Be-substituted m-phase ZrO$_{2}$ (P21/c) with a Be cation fraction of 3.12% and a compensating O-vacancy fraction of 1.56%, lattice-matched to the polar phase's (001) plane under +2% biaxial strain, own minimum-energy orientation, cation disorder from a single Zr$_{31}$BeO$_{63}$ SQS / DFT-LDA (remark: not checked against measurements) / average low-frequency dielectric constant at constant strain 19.0 / ε$_{r}$,⊥ (static, clamped), long axis and twofold axis in the film's plane 21.2 / mean optical dielectric constant 5.19 / lowest principal low-frequency permittivity at constant strain, electronic plus ionic 16.1 / intermediate principal static dielectric constant at constant strain 19.8 / highest principal component of the static clamped-strain permittivity 21.2
P21/c-phase Hf$_{0.5}$Zr$_{0.5}$O$_{2}$ doped with lanthanum (6.25% of cations), with oxygen vacancies on 1.56% of oxygen sites for charge compensation and on another 3.12% without compensation, no applied stress, one SQS realization with cell contents Hf$_{15}$Zr$_{15}$La$_{2}$O$_{61}$ / DFT (PBEsol) (remark: not checked against measurements; the gap is narrow, which makes responses unsure) / average low-frequency dielectric constant at constant strain 21.2 / mean optical dielectric constant 6.10 / lowest principal low-frequency permittivity at constant strain, electronic plus ionic 17.3 / intermediate principal static dielectric constant at constant strain 21.8 / highest principal component of the static clamped-strain permittivity 24.6
Hf$_{0.5}$Zr$_{0.5}$O$_{2}$:Y,Ta (12.5 and 12.5 cat%, respectively) in the monoclinic P21/c phase, no applied stress, one SQS realization with cell contents Hf$_{12}$Zr$_{12}$Y$_{4}$Ta$_{4}$O$_{64}$ / DFT-LDA / average low-frequency dielectric constant at constant strain 19.2 / lowest principal low-frequency permittivity at constant strain, electronic plus ionic 15.5 / intermediate principal static dielectric constant at constant strain 20.0 / highest principal component of the static clamped-strain permittivity 22.0
ZrO$_{2}$:(Ga,F) in the polar Pca2₁ phase, 3.12% cation-site Ga and 1.56% anion-site F, no applied stress, one SQS realization with cell contents Zr$_{31}$GaO$_{63}$F / DFT-LDA / average low-frequency dielectric constant at constant strain 24.8 / ε$_{11}$^S (static, a = long axis) 21.5 / static dielectric constant along b at fixed strain 26.5 / static k value along the polar c axis at fixed strain 26.3